AcOs2Si2 (I4/mmm, No. 139) was studied in r²SCAN, where its electric field gradient Vzz at Os equals 20.4 ×10²¹ V/m², its (Vxx − Vyy)/Vzz at the Os site equals 0.00, its magnitude of CQ(Os) equals 425 MHz and its highest NQR transition frequency for Os equals 213 MHz.